dried a-SiO2 with strained, exposed Si sites and 1.4 free OH/nm², reaction MoO2Cl2 → MoO2Cl2* (in which the surface's O-Si bond parts) at a full inhibitor layer of (dimethylamino)trimethylsilane (bound by SiMe3(NMe2) → SiC3H9* + C2H6N*; 0.7 per nm²), lateral cell area 1.45 nm², under 10 Pa of gas
functional: transition-state theory on r²SCAN+rVV10
remark: not checked against measurements; an unconfirmed saddle; one patch of a glass that a learned potential made; the product can fall back, so it assumes a further step that takes 1 s; the slab has a lower form; with estimated vibrations
log10 of the net rate per site in s⁻¹ at 250 °C, ignoring competing reactions: -0.4
log10 of the net rate per site in s⁻¹ at 400 °C, ignoring competing reactions: -1.5
log10 of the net rate per site in s⁻¹ at 550 °C, ignoring competing reactions: -3.6

clean molybdenum (110) surface, MoCl5 adsorbed on a full inhibitor layer of isopropanol (bound by iPrOH → C3H7O* + ½ H2; 3.9 per nm²), lateral cell area 1.54 nm², under 10 Pa of gas
functional: transition-state theory on rev-vdW-DF2//r²SCAN+rVV10
remark: not checked against measurements; the inhibitors move aside, over an unknown barrier; with estimated vibrations
log₁₀ of the equilibrium fractional surface coverage of the undissociated molecule at 400 °C, reactions excluded: 0.0